Within DFT-r2SCAN, NdFe₅Ga₇ (Imm2) is found to have a heat of formation of -0.26 eV atom⁻¹.
Within DFT-r2SCAN, Ir₁₆ZnSi₁₅ (Cm) is found to have a total magnetic moment per atom of 0.00 Bohr magnetons per atom.
Within DFT-r2SCAN, MgSbF₅ (P2₁/c) is found to have a r2SCAN high-frequency relative permittivity of 2.49.
Sr4NiZn3 (Pmm2) was studied in r²SCAN+rVV10, where its shear modulus G equals 12 GPa and its Young modulus equals 33 GPa.